Computed values

rev-vdW-DF2 gives an ordered monolayer of the sulfonic acid C6H6O3S (R-SO3H → RSO3* + ½ H2, R = phenyl) on clean Ag(111) (remark: this kind of calculation missed its lab check) a packing density with the lowest energy per molecule among 3.47, 3.97 and 4.63 of 4.63 molecules/nm². optB88-vdW on rev-vdW-DF2 geometries gives an ordered monolayer of the carboxylic acid C8H8O2 (R-COOH → RCOO* + ½ H2, R = benzyl) on clean Co(0001) (remark: this kind of calculation missed its lab check) a packing density with the lowest energy per molecule among 3.17, 3.81 and 4.76 of 3.81 molecules/nm². r2SCAN+rVV10 on rev-vdW-DF2 geometries predicts that an ordered monolayer of the alkyne C20H38 (R-C≡CH → RCC* + ½ H2, R = octadecyl) on bare RuAl(110) (remark: this kind of calculation missed its lab check; r2SCAN+rVV10's magnetism here may be an artefact) has a packing density with the lowest energy per molecule among 3.19, 3.99 and 5.32 of 3.99 molecules/nm².